## Sr4Pt4InGaSn6 (P1)
GGA-PBEsol results
mean distance from Ga to its 3 nearest neighbours: 2.640 Å